When Ba$_{2}$Hf$_{2}$P$_{3}$Cl$_{3}$ [P$\bar{6}$m2, hexagonal] is calculated with PET-OMAD-S (machine-learned potential), the E$_{form}$ is -1.41 eV atom⁻¹.

We ran PBEsol on an atomically thin sheet of Al$_{2}$TeSe and found that its E$_{form}$ is -0.46 eV atom⁻¹.

When the vanadium molybdenum sulfide VMoS$_{4}$ [P$\bar{6}$m2, hexagonal] is calculated with LDA (remark: doubtful: it includes the strain energy of another functional's geometry), the E$_{form}$ is -1.07 eV atom⁻¹.

When the indium scandium nitride InScN$_{2}$ [P3m1, trigonal] is calculated with LDA, the E$_{form}$ is -1.06 eV atom⁻¹.

When niobium pentoxide [Pmmn, orthorhombic] is calculated with MACE-MPA-0 (machine-learned potential), the E$_{form}$ is -2.74 eV atom⁻¹. In experiments on Nb2O5 (phase not stated), the formation enthalpy is -1939 kJ/mol (298 K).

We ran PET-OMat-S (machine-learned potential) on the gallium aluminum phosphide Ga$_{5}$AlP$_{6}$ [Cm, monoclinic] and found that its E$_{form}$ is -0.45 eV atom⁻¹.

We ran vdW-DF-cx on the cadmium tin oxide CdSnO$_{2}$ [P4mm, tetragonal] (remark: doubtful: it includes the strain energy of another functional's geometry) and found that its E$_{form}$ is -1.06 eV atom⁻¹.

We ran r²SCAN on cassiterite (tin dioxide) (remark: doubtful: it includes the strain energy of another functional's geometry) and found that its E$_{form}$ is -1.89 eV atom⁻¹. In the lab, it shows a formation enthalpy of -138.1 kcal/mol, or -1.996 eV/atom (291 K).

When the magnesium scandium niobium oxide Mg$_{2}$ScNbO$_{6}$ [P4/mmm, tetragonal] is calculated with r2SCAN+rVV10 (remark: doubtful: it includes the strain energy of another functional's geometry), the E$_{form}$ is -2.63 eV atom⁻¹.

We ran PBEsol on the barium zirconium hafnium oxide Ba$_{3}$ZrHf$_{2}$O$_{9}$ [P4/mmm, tetragonal] and found that its E$_{form}$ is -3.49 eV atom⁻¹.

We ran PET-OMAD-S (machine-learned potential) on the indium gallium nitride In$_{5}$GaN$_{6}$ [P3m1, trigonal] and found that its E$_{form}$ is -0.08 eV atom⁻¹.

When the hafnium zirconium molybdenum nitride HfZrMo$_{2}$N$_{4}$ [C2, monoclinic] is calculated with PBEsol, the E$_{form}$ is -1.19 eV atom⁻¹.

We ran PBE on the vanadium tantalum niobium carbide VTaNbC$_{3}$ [P3m1, trigonal] (remark: doubtful: it includes the strain energy of another functional's geometry) and found that its E$_{form}$ is -0.54 eV atom⁻¹.

We ran SevenNet-l3i5 (machine-learned potential) on PdNi6In5 [Imm2] and found that its E$_{form}$ is -0.16 eV atom⁻¹.

When WCo [P-6m2] is calculated with PBEsol, the E$_{form}$ is 0.22 eV atom⁻¹.

When InGaAl2P4 [P3m1, trigonal] (P3m1 order with 30% unlike pairs) is calculated with PBE (remark: doubtful: it includes the strain energy of another functional's geometry), the E$_{form}$ is -0.45 eV atom⁻¹.

We ran PBE on Pd2IrNiGe2 [P-6m2] (remark: doubtful: it includes the strain energy of another functional's geometry) and found that its E$_{form}$ is -0.26 eV atom⁻¹.

When Ga$_{6}$SbBi$_{5}$ [Pmm2, orthorhombic] is calculated with PBEsol, the E$_{form}$ is 0.01 eV atom⁻¹.

When the niobium tungsten telluride NbW$_{3}$Te$_{8}$ [Pmm2, orthorhombic] is calculated with r²SCAN (remark: doubtful: it includes the strain energy of another functional's geometry), the E$_{form}$ is -0.18 eV atom⁻¹.

We ran MACE-MPA-0 (machine-learned potential) on Ga3InO6 [Cm] and found that its E$_{form}$ is -1.87 eV atom⁻¹.

We ran PBEsol on In$_{3}$Ga$_{2}$P$_{2}$As$_{3}$ [R3m, rhombohedral] (remark: doubtful: it includes the strain energy of another functional's geometry) and found that its E$_{form}$ is -0.21 eV atom⁻¹.

When luzonite-type InGa3P4 [P-43m] is calculated with PBEsol (remark: doubtful: it includes the strain energy of another functional's geometry), the E$_{form}$ is -0.33 eV atom⁻¹.

When the barium strontium zirconium oxide BaSrZr$_{2}$O$_{6}$ [Amm2, orthorhombic] is calculated with RPBE, the E$_{form}$ is -3.31 eV atom⁻¹.

We ran rev-vdW-DF2 on the cadmium zinc sulfide Cd$_{3}$ZnS$_{4}$ [P3m1, trigonal] and found that its E$_{form}$ is -0.77 eV atom⁻¹.

When Ni$_{8}$GeSi$_{7}$ [Pm, monoclinic] is calculated with PBEsol (remark: doubtful: it includes the strain energy of another functional's geometry), the E$_{form}$ is -0.55 eV atom⁻¹.

When the tungsten rhenium selenide WReSe$_{4}$ [P$\bar{6}$m2, hexagonal] is calculated with PBE (remark: doubtful: it includes the strain energy of another functional's geometry), the E$_{form}$ is -0.28 eV atom⁻¹.

We ran PBE+D3(BJ) on the gallium aluminum phosphide GaAl$_{2}$P$_{3}$ [Cm, monoclinic] (remark: doubtful: it includes the strain energy of another functional's geometry) and found that its E$_{form}$ is -0.51 eV atom⁻¹.

When the tin copper oxide SnCuO$_{2}$ [P4/nmm, tetragonal] is calculated with LDA, the E$_{form}$ is -0.97 eV atom⁻¹.

When YAg2Al3 [P6/mmm] is calculated with PET-OMat-S (machine-learned potential), the E$_{form}$ is -0.30 eV atom⁻¹.

When GaB$_{2}$Al$_{3}$Sb$_{6}$ [P31m, trigonal] is calculated with PBEsol+D3(BJ) (remark: doubtful: it includes the strain energy of another functional's geometry), the E$_{form}$ is 0.21 eV atom⁻¹.

When the molybdenum nickel silicide MoNiSi [F$\bar{4}$3m, cubic] is calculated with PBE, the E$_{form}$ is 0.02 eV atom⁻¹.

We ran PBEsol on the calcium zinc oxide CaZnO$_{2}$ [I4$_{1}$/amd, tetragonal] and found that its E$_{form}$ is -2.19 eV atom⁻¹.